r2SCAN gives B migration by the interstitial mechanism in VSi2 [P6222] (at the highest saddle for diffusion in three dimensions, B next to 3 Si and 3 V) a ħω of B (softer of two modes perpendicular to the path, fixed host) of 43 meV and a higher vibrational energy ħω of B perpendicular to the migration path (host atoms fixed) of 132 meV.